DFT results

## O substituting for N at the 180° domain wall on (10-10) in wurtzite AlN, the zigzag inversion boundary IDB*, charge +1, one defect per 185 Å² of wall
r2SCAN+rVV10 results
min. O bond length (most stable DW site): 1.92 Å
O Bader charge at the energetically favoured wall site: -1.79 e
shortest O bond length in the preferred domain: 1.95 Å
Bader charge of O in its preferred domain: -1.80 e

## monoclinic gallium sesquioxide, (V_Ga + V_O) complex, charge 0, spin 1/2, on the Ga site with 4 O at a mean 1.84 Å and the O site with 3 Ga at a mean 1.91 Å, about Cs symmetry, nucleus: Ga with 4 O at 1.81 to 1.89 Å, 3.29 Å from the atom with the most spin, mean of 2 alike
PBEsol on HSE06 geometries results
remark: the isotropic part lacks core polarization
isotropic hf interaction constant a of ⁶⁹Ga: -3.59 MHz
⁶⁹Ga anisotropic hyperfine parameter b (A∥ = a + 2b): 0.38 MHz